Calculated properties

We ran MACE-MPA-0 (machine-learned potential) on barium calcium cobalt nitride (BaCaCoN2) (C2/m) and found that its formation energy is -0.6 eV/atom.

We ran DFT-HSE06 on Au substituting for Bi (5-fold site) in BaAg2Bi2 (Cmme) (1 in 12) and found that its substitution energy is 0.6 eV.

We ran HISS on a (100) surface slab of yttrium aluminum oxide (YAl3O6) (about 10 Å thick (on the ordered crystal's own axes)) and found that its ionization potential is 6.6 eV.

When the (110) surface plane of cadmium mercury telluride (Cd2HgTe3) (Cmc21) (13.8 Å film) is calculated with DFT-PBEsol, the ionization potential is 5.2 eV.

When the (110) surface plane of rubidium thallium sulfide (RbTlS) (C2/m) (8.4 Å film) is calculated with DFT-HSE06, the ionization potential is 3.8 eV.

When the (100) surface plane of Pt-Ni compound Pt5Ni4 (C2/m) (8.0 Å film) is calculated with DFT-PBEsol, the density of states within about 0.2 eV of the Fermi level is 1.658 states/eV per atom, the spin polarisation near the Fermi level is -54.23 % and the largest spin moment on one atom is 0.882 μB.

When a neutral Rb vacancy defect (Vac_Rb) in rubidium chromium hydride (Rb2CrH5) (P4/mmm) (32-atom cell, from the pure elements) is calculated with DFT-r2SCAN (remark: not the ground state), the formation energy is 3.8 eV.

We ran HISS on Sr2AsCl(11-20) (R-3m) (6.7 Å film) (remark: doubtful: it includes the strain energy of another functional's geometry) and found that its surface energy is 0.8 J/m2.